Within TPSS, the (11-20) surface of Al2BP2As (P3m1) (3.7 Å film) is found to have a conduction band minimum below the vacuum level of 3.86 eV.
Within HISS, β-Co2As2O7(110) (film thickness 9.9 Å) (remark: doubtful: the cells may differ in a second way, such as a distortion that only some of them made, so their differences needn't come from the stated change) is found to have a conduction band minimum below the vacuum level of 3.81 eV.
hexagonal YH3O3(0001) (P6_3/m, no. 176) (film thickness 5.2 Å) was studied in HSE12s, where its conduction band minimum below the vacuum level equals 1.22 eV.
The (0001) surface of Ca3InN3 (P63/m) (12.5 Å film) was studied in HISS+SOC, where its conduction band minimum below the vacuum level equals 2.60 eV.
Within r²SCAN, TaVO4(010) (P2_1/c, no. 14) (film thickness 7.0 Å) is found to have a conduction band minimum below the vacuum level of 5.12 eV.
A sheet of PdSeO3 was studied in HSE03, where its conduction band minimum below the vacuum level equals 3.89 eV.
Within HSE06, a sheet of Pt4S3Se5 (remark: doubtful) is found to have a conduction band minimum below the vacuum level of 4.14 eV.
Within r²SCAN, CrThS3(100) (Pnma, no. 62) (film thickness 7.1 Å) (remark: not the ground state) is found to have a conduction band minimum below the vacuum level of 3.77 eV.
A sheet of Al2Mg2Se3Te2 (P-3m1, no. 164) (1L) was studied in HISS, where its conduction band minimum below the vacuum level equals 2.75 eV.
A sheet of Sc2CF2 (R-3m) (2 layers) was studied in vdW-DF3-opt1, where its conduction band minimum below the vacuum level equals 4.26 eV.
Within HSE06, VRb2F2Br4(101) (I4/mmm, no. 139) (film thickness 11.6 Å) is found to have a conduction band minimum below the vacuum level of 4.68 eV.
Within PBEsol, the (100) surface of MgHg2Se3 (Imm2) (6.5 Å film) is found to have a conduction band minimum below the vacuum level of 4.26 eV.
Within r²SCAN, a sheet of Mo5S3Se7 (Cm, no. 8) (1L) (remark: doubtful) is found to have a conduction band minimum below the vacuum level of 4.13 eV.
BeNaP(100) (P4/nmm, no. 129) (film thickness 7.5 Å) was studied in N12-SX, where its conduction band minimum below the vacuum level equals 1.86 eV.
Within PBEsol, AlGaSc2N4(010) (C2/m, no. 12) (film thickness 6.1 Å) is found to have a conduction band minimum below the vacuum level of 2.65 eV.
Within GAM, CaRbCsCl4(100) (I4mm, no. 107) (film thickness 10.6 Å) is found to have a conduction band minimum below the vacuum level of 1.43 eV.